Task: estimate the rev-vdW-DF2 result for the transition state for diffusion of P into the Si/Ti-terminated C54-TiSi2(131) surface (axes a < b < c, 1.4 P atoms/nm², between its most stable site up to 2.15 Å deep and that 2.15 to 4.3 Å deep) (remark: the saddle leads to a state with a displaced host atom).
Answer: maximum host-atom displacement 0.80 Å and deformation energy E<sub>def</sub> of the host lattice 3.33 eV

Task: estimate the ωB97M-V//ωB97X-D3(BJ) result for the protolysis reaction IrCl3(g) + (CH3)3CNH2(g) → Ir((CH3)3CNH)Cl2(g) + HCl(g) (remark: this method missed its lab check on transition metals' reaction enthalpies; strong spin-orbit coupling is left out).
Answer: ΔH<sub>rxn</sub> at 298 K -50.4 kJ mol⁻¹, Gibbs free energy of the products relative to the reactants at 100 °C and 1 bar -35.0 kJ mol⁻¹, Gibbs free energy of the products relative to the reactants at 200 °C and 1 bar -30.3 kJ mol⁻¹, Gibbs free energy of the products relative to the reactants at 300 °C and 1 bar -25.7 kJ mol⁻¹ and Gibbs free energy of the products relative to the reactants at 400 °C and 1 bar -21.0 kJ mol⁻¹

Q: What does r2SCAN+rVV10//rev-vdW-DF2 give for the elementary step SiH<sub>3</sub>N(CH<sub>3</sub>)<sub>2</sub>* → SiH<sub>2</sub>N(CH<sub>3</sub>)<sub>2</sub>* + H* on NiSi(111) (Ni/Si termination, PF<sub>3</sub> precoverage 2.6 nm⁻²) (A = 1.16 nm²) (remark: the same calculation in rev-vdW-DF2 missed its lab check on clean surfaces' barriers; the layer rearranges into a higher form than its reference, and a lower one may exist; an adsorbed state may be short-lived; the saddle has no imaginary mode on a rigid slab)?
A: The intrinsic activation energy of the surface step, from the adsorbed reactant is 0.39 eV.

Task: estimate the r2SCAN+rVV10 result for the reaction Si-H + CH3OH → Si-OCH3 + H2 of one molecule with one Si-H bond in amorphous Si:H at 10 at.% H concentration (cell composition H<sub>12</sub>Si<sub>108</sub>) (at one 1.5 Å bond picked for a low transition state, with the attacked Si bonded to H at 1.50, Si at 2.35, Si at 2.45 and Si at 2.49 Å, and the leaving H to 1 Si, before the molecule comes) (remark: a learned potential made the glass).
Answer: net Bader charge of the silicon atom under attack 0.58 e and q<sub>Bader</sub>(leaving H) -0.63 e